| Compound | Symmetry | Method | Result |
|---|---|---|---|
| Ba2SrUAs4 | P2/m | r2SCAN+rVV10 | sizes of spin moments (with spin-orbit coupling, U) 0.62 μB |
| ZnRh2Fe | P4/mmm, No. 123 | r2SCAN | states at the Fermi level per eV per atom of its element (Fe 3d) 0.19; states at the Fermi level per eV per atom of its element (Rh 4d) 0.46; states at the Fermi level per eV per atom of its element (Zn 3d) 0.013 |
| FeScAs2O8 | I-4m2, No. 119 | r2SCAN+U | gap slope with pressure 28.5 meV/GPa; computed gap slope with log volume -4.60 eV; computed least direct gap slope with log volume -4.58 eV; log moment slope with log volume 0.04; hydrostatic bulk modulus 161 GPa |
| W2RuB2 | P4/mnc | r2SCAN | interband ε2 (3 eV) 20; interband ε2 (5 eV) 16 |
| Sr2Ni3IrGe4 | P-4m2 | r2SCAN | computed band gap 0.0 eV |
| MgNb3S6 | P6322 | r2SCAN | computed band gap 0.0 eV |
| YSb3S6 | P2_1/m, No. 11 | r2SCAN+rVV10 | distance to the next valence band 0.31 eV |
| CuBi2BaS4 | Cmcm, No. 63 | r2SCAN+rVV10 | reflectance (450 nm) 48 %; reflectance (550 nm) 43 %; reflectance (633 nm) 38 %; reflectance (650 nm) 38 % |